Simulation summary

Q: What does transition-state theory on rev-vdW-DF2//r2SCAN+rVV10 give for the reaction O-H* + Ru(cymene)(chd) → O-Ru(chd)(cymene·H)* (Ru(cymene)(chd) = (1,3-cyclohexadiene)(p-cymene)ruthenium) at a full inhibitor layer of (dimethylamino)trimethylsilane (bound by SiMe3(NMe2) + H* → SiC3H9* + C2H7N; 0.7 per nm²) on methylated amorphous SiO2 (a model of SiOCH), with 2.8 Si-CH3 and 1.4 OH per nm² (1.45 nm² cell, gas at 10 Pa) (remark: not checked against measurements; an unconfirmed saddle; one patch of a glass that a learned potential made; the product can fall back, so it assumes a further step that takes 1 s; the slab may have a lower form; with estimated vibrations)?
A: The log10 of the net rate per site in s⁻¹ at 150 °C, for this reaction in the absence of competing ones is -25.1, the log10 of the net rate per site in s⁻¹ at 250 °C, for this reaction in the absence of competing ones is -23.4 and the log10 of the net rate per site in s⁻¹ at 350 °C, for this reaction in the absence of competing ones is -22.3.

Task: estimate the r2SCAN result for (111) cleavage with Li replacing Cu atoms at the fracture plane in Cu (Fm$\bar{3}$m, cubic) (4.52 Li per nm² or 1 per 4 primitive cells of the plane, neutral cell, cut between atomic planes 2.06 Å apart).
Answer: energy per unit area to pull the two half-crystals rigidly apart by 0.25 Å 0.243 J/m^2, energy per unit area to pull the two half-crystals rigidly apart by 0.45 Å 0.626 J/m^2, energy per unit area to pull the two half-crystals rigidly apart by 0.52 Å 0.770 J/m^2, energy per unit area to pull the two half-crystals rigidly apart by 0.65 Å 1.035 J/m^2, energy per unit area to pull the two half-crystals rigidly apart by 0.9 Å 1.500 J/m^2 and energy per unit area to pull the two half-crystals rigidly apart by 1.4 Å 2.177 J/m^2

Task: estimate the HSE06-D3(BJ)//r2SCAN+rVV10 result for the etch step (*Ge)3GeCl + Cl(g) → (*Ge)2GeCl2 + *Ge• (Cl• breaking the Ge-Ge back bond) on Ge(111), with one Cl on each top Ge atom (1.25 nm² cell) (remark: this method missed its lab check on barriers; a barrierless path may exist; a lower path may exist; its electronic state is in doubt; semilocal DFT tends to lower or remove radicals' barriers; the saddle may be that of another motion; without the halogen atom's spin-orbit coupling).
Answer: transition state energy with respect to the separated reactants 0.38 eV

Q: What does PBE0-D3(BJ)/SMD//B3LYP-D4 give for the aqueous cleavage of the Si-Si bond of Si(GeH3)(SiH3)(OH)-SiH3 (a cluster model of SiGe) by HF2⁻ (3 further explicit waters, etchant at 1 mol/L, an alternative to the lowest path found, associative path) (remark: this method missed its lab check)?
A: The Gibbs free energy barrier at 25 °C (largest rise from the reactants or any preceding minimum) is 88.3 kJ/mol.

Task: estimate the harmonic transition-state theory on optB88-vdW//rev-vdW-DF2 result for the reaction Al(CH3)2Cl* → Al(CH3)Cl* + CH3* on Al/Rh-terminated RhAl(110) (remark: the same calculation in rev-vdW-DF2 missed its lab check on barriers).
Answer: 200 °C forward rate constant, log10(k/s⁻¹) 12.7, 300 °C forward rate constant, log10(k/s⁻¹) 12.7, 400 °C forward rate constant, log10(k/s⁻¹) 12.7, common logarithm of the rate constant of the back reaction in s⁻¹ per site, at 300 °C and unit coverages 10.9 and log10 of the fraction of gas-phase collisions with the surface that lead to reaction at 300 °C 0.0

Q: What does CCSD(T)//PBE0-D3(BJ) give for the gas-phase reaction TeH(NHtBu) → TeH(NH2) + Me2C=CH2 (remark: not checked against measurements)?
A: The ΔH(298 K) of reaction is 72.9 kJ/mol.

Q: What does r2SCAN give for an In atom (bonded to 5 O; 3.94 Å from the defect) at interstitial H (charge -1; as a hydroxyl; nearest metals In at 2.6 Å, In at 2.7 Å, In at 2.7 Å, In at 3.2 Å and In at 3.2 Å) in In$_2$O$_3$ in the amorphous phase (remark: such values missed their lab check, which had only other elements; a learned potential made the glass; it may ionize in a larger cell; metals trap two of the electrons, and in HSE06 such forms are almost never as stable as charge +1; includes a lasting rearrangement of the glass)?
A: The ¹¹⁵In quadrupolar coupling constant C_Q is 283 MHz and the asymmetry parameter of the nuclear quadrupole interaction is 0.58.

Q: What does RPBE on r2SCAN geometries give for boron interstitial at the I$_1$ intrinsic stacking fault on the (0001) plane in Ru (P6$_3$/mmc, hexagonal) (remark: not checked against measurements)?
A: The segregation energy at the lowest-energy site in the fault (negative = bound) is -0.773 eV.

Task: estimate the HSE06 result for interstitial C next to interstitial H in C (Fd-3m) (in its lowest form at each charge).
Answer: thermodynamic transition level ε(+1/0) relative to the valence band maximum at a hydrostatic volumetric strain of -1.5% 1.075 eV, thermodynamic transition level ε(+1/0) relative to the valence band maximum at a hydrostatic volumetric strain of +1.5% 1.061 eV, charge transition level ε(+1/0) relative to the VBM at -2% biaxial strain in the (001) plane, most favorable defect orientation 0.833 eV, charge transition level ε(+1/0) relative to the VBM at +2% biaxial strain in the (001) plane, most favorable defect orientation 0.769 eV, CTL (+1/0) from the valence band edge at -1% strain, [110] uniaxial loading, most favourable orientation 1.016 eV and CTL (+1/0) from the valence band edge at +1% strain, [110] uniaxial loading, most favourable orientation 1.006 eV

Task: estimate the RPBE result for the fcc Cu(111) / CsCl-type RuSi(110) junction (listed from the bottom up, matched at 20:9 surface cells, strained by up to 1.1%, each crystal's close-packed rows turned from the last one's by 14°) (remark: the same calculation in r2SCAN missed its lab check; an idealized interface).
Answer: work of adhesion between the lower Cu and the upper RuSi 1.94 J/m^2

Q: What does ωB97M(2)//PBE0-D3(BJ) give for the gas-phase reaction InMe3(NCMe) → InMe3 + MeCN (NCMe: acetonitrile) (remark: this method missed its lab check)?
A: The bond dissociation enthalpy, ΔH_298 is 43.6 kJ/mol.

Q: What does HISS give for interstitial vanadium (V, which isn't a vacancy) in zinc-blende SiGe (F-43m) (an ordered alloy, net spin 2 μB at charge +1 and 1 μB at charge 0, in a metastable form at charge +1) (remark: a lower electronic state was found; the spin is unsure)?
A: The generalised configuration coordinate offset ΔQ between the +1 and 0 charge states is 1.71 amu^½ Å and the ΔR$_{max}$ between charge states +1 and 0 is 0.09 angstrom.

Task: estimate the r2SCAN result for an H atom (neighbours Ga at 1.57 Å (which has 3 O), Zn at 2.13 Å (3 O); nearest O at 2.52 and 2.53 Å) at an O vacancy holding one H (charge -1; as H on metal; the missing O was bonded to 1 In, 1 Ga and 1 Zn; nearest metals Zn at 1.8 Å, In at 1.8 Å, In at 2.8 Å, In at 2.9 Å and Ga at 3.1 Å) in amorphous phase of In-Ga-Zn-O with 4:2:3 cation stoichiometry (remark: such values missed their lab check, which had only other elements; a learned potential made the glass; metals trap two of the electrons, and in HSE06 such forms are almost never as stable as charge +1).
Answer: ²H QCC (C_Q) 0.073 MHz and asymmetry parameter of the nuclear quadrupole interaction 0.12

Task: estimate the ωB97M-V/SMD//B3LYP-D4 result for the aqueous cleavage of the Zn-O bond of Zn(OH)(H2O)2-OGa(OH)2(H2O) (a cluster model of an oxide of In, Ga, Zn or Sn, such as IGZO or ITO) by oxalic acid (3 further explicit waters, etchant at 1 mol/L, a path on which the metal first binds the new group) (remark: this method missed its lab check; a structure keeps a stray imaginary mode; includes the metal's uptake of water; the metal may hold too few waters; forms with a further bridge, which can be much lower, were left out).
Answer: E$_{elec}$(TS3, H transfer) − ΣE_elec(isolated reactants) -126.5 kJ/mol

Q: What does r2SCAN+rVV10 give for interstitial silicon in AlIn$_3$As$_4$ (P$\bar{4}$3m, cubic) (an ordered alloy)?
A: The shortest Si–As separation, defect charge 0 is 2.39 angstrom.

Q: What does LAK on r2SCAN geometries give for a Zn atom (bonded to 4 O at 1.93 to 2.02 Å) in amorphous In-Ga-Zn oxide (In:Ga:Zn = 1:3:2) (defect-free, quenched sample 7) (remark: such values missed their lab check; a learned potential made the glass)?
A: The ⁶⁷Zn C_Q is 23.1 MHz.

Q: What does B2GP-PLYP-D3(BJ)//ωB97X-D3(BJ) give for the gas-phase dissociative electron attachment e⁻ + ZnMe(NSi2H6) → Zn(NSi2H6)⁻ + CH3 (remark: not checked against measurements)?
A: The E$_{th}$ (thermochemical, 0 K) is 1.14 eV.

Task: estimate the r2SCAN+rVV10 result for a 2-atom Ti cluster on a single sheet of h-BN (unreacted with the surface) (remark: this method missed its lab check).
Answer: energy of the heaped or upright form less the flat-lying form 0.47 eV

Q: What does ωB97M-V/SMD//B3LYP-D4 with 12 explicit outer waters give for aqueous-phase [MnCl(H$_2$O)$_5$]+ (octahedral, sextet)?
A: The total intrinsic atomic orbital (IAO) charge on the outer waters is 0.40 e.

Q: What does r2SCAN give for As_Ga at the Ga core of the 90° Shockley partial dislocation in GaAs (F$\bar{4}$3m, cubic) (Burgers vector 1/6⟨112⟩, line along ⟨110⟩, glide plane (111), core structure: glide set, with the double-period reconstruction, one defect per 16.0 Å of line) (remark: not checked against measurements; includes the potential of a charged line, which depends on the cell)?
A: The charge transition level ε(+2/+1) at the dislocation core, relative to the bulk VBM is 0.59 eV.

Q: What does LAK on r2SCAN geometries give for a Zn atom (bonded to 4 O; 2.68 Å from the defect) (the lower in coupling of 2 such) at interstitial H (charge +1; as a hydroxyl; nearest metals Zn at 2.5 Å, Zn at 2.5 Å, Zn at 2.5 Å, Zn at 2.6 Å and Zn at 2.7 Å) in amorphous indium-zinc oxide (1:3 In:Zn) (remark: such values missed their lab check; a learned potential made the glass; the sign means little, as η is near 1)?
A: The ⁶⁷Zn C_Q is -17.1 MHz.

Task: estimate the transition-state theory on r2SCAN+rVV10 result for the reaction O-Ti(OiPr)3* + H2O → O-Ti(OH)(OiPr)2* + iPrOH (co-reactant's ligand exchange; following O-H* + Ti(OiPr)4 → O-Ti(OiPr)3* + iPrOH; the grafted Ti is bonded to one O and one OH of the surface) on amorphous InGaZnO4 with 6.9 OH per nm² (1.16 nm² cell) (remark: this method missed its lab check on barriers; one patch of a glass that a learned potential made; the products lie above the transition state).
Answer: log10 k (s⁻¹) for barrier crossing from the adsorbed state, 400 °C 6.3

Task: estimate the r2SCAN+rVV10 result for GaN (wurtzite), Lu content 16.7% of cation sites ((0001) film at +3% biaxial strain, one quasi-random Ga40Lu8N48 cell) (remark: this method missed its lab check).
Answer: ε∞ (E ⊥ c) 5.86 and ε∞ (E ∥ c) 5.87

Task: estimate the ωB97X-D3(BJ) result for gaseous Os(OH)⁺ (quintet, cation of: hydroxoosmium).
Answer: Os–O separation 1.809 angstrom